Computed values

formula & method & remark & interface separation energy [J/m^2] \\
\hline
YSi(001) deposited on MgO(100) & r2SCAN+rVV10 & this method failed a lab check: work of separation & 0.659 \\